First-principles data

According to transition-state theory on RPBE//r2SCAN+rVV10, the reaction GeH4(g) + Cl* → GeH3* + HCl(g) (exchange with a surface group; the two bonds swap partners) at a surface Si atom on (110) face of silicon capped with chlorine atoms (1.25 nm² surface cell) (remark: not checked against measurements; includes the strain of a crowded layer) has a log10 of the reaction rate per free site in s⁻¹ from the gas at 1 Torr and 400 °C of -29.7, a log10 of the reaction rate per free site in s⁻¹ from the gas at 1 Torr and 600 °C of -22.2, a log10 of the reaction rate per free site in s⁻¹ from the gas at 1 Torr and 800 °C of -17.5 and a log10 of the reaction rate per free site in s⁻¹ from the gas at 1 Torr and 1000 °C of -14.3.
According to transition-state theory on HSE06-D3(BJ)//r2SCAN+rVV10, the etch step (*O)3Si(CH3) + HF(g) → (*O)3SiF + CH4(g) (HF replacing CH3) on amorphous SiO2 with 4.1 Si-CH3 per nm² (at a site where one Si atom starts bonded to O at 1.62, O at 1.64, O at 1.67, C at 1.85 Å, 1.45 nm² cell) (remark: r2SCAN+rVV10 missed its lab check on barriers; may include the release of crowding strain; one patch of a glass that a learned potential made; one site of one small amorphous model) has a log10 of the reaction rate per free site (s⁻¹) from the gas at 1 Torr and 25 °C of -22.6, a log10 of the reaction rate per free site (s⁻¹) from the gas at 1 Torr and 250 °C of -12.0, a log10 of the reaction rate per free site (s⁻¹) from the gas at 1 Torr and 600 °C of -6.3, a common logarithm of the elementary-step rate constant in s⁻¹ at 25 °C, referenced to the adsorbed state of -19.2, a common logarithm of the elementary-step rate constant in s⁻¹ at 250 °C, referenced to the adsorbed state of -6.0 and a common logarithm of the elementary-step rate constant in s⁻¹ at 600 °C, referenced to the adsorbed state of 0.9.
According to transition-state theory on RPBE//r2SCAN+rVV10, the reaction SbH3(g) → SbH2* + H* (dissociative adsorption; SbH2 goes to the Si atom and H to the Ge atom) at the two atoms of one dimer (bare Si and bare Ge) on clean Si(001)-(2×1) (2.36 nm² surface cell) (remark: r2SCAN+rVV10 missed its lab check on barriers; a lower path may exist) has a log10 of the reaction rate per free site in s⁻¹ from the gas at 1 Torr and 400 °C of 0.4, a log10 of the reaction rate per free site in s⁻¹ from the gas at 1 Torr and 600 °C of 0.9, a log10 of the reaction rate per free site in s⁻¹ from the gas at 1 Torr and 800 °C of 1.3, a log10 of the reaction rate per free site in s⁻¹ from the gas at 1 Torr and 1000 °C of 1.5, a log k (base 10, s⁻¹) referenced to the adsorbed state, T = 400 °C of 8.2 and a log k (base 10, s⁻¹) referenced to the adsorbed state, T = 600 °C of 9.1.